Computed values

[Zn(SO4)(H2O)5]⁰(aq) (octahedral, singlet, ligand bound by 1 sulfuryl O; ligand, in any protonation state: sulfate) was studied in B3LYP-D4/C-PCM with 12 explicit outer waters, where its mean bond length from Zn to the ligand's sulfuryl O equals 2.101 Å, its average Zn–Ow bond distance equals 2.149 Å, its hydrogen-bond number NHB (donor: solute, acceptor: outer waters) equals 8 and its H-bond count with outer waters (solute as acceptor) equals 7.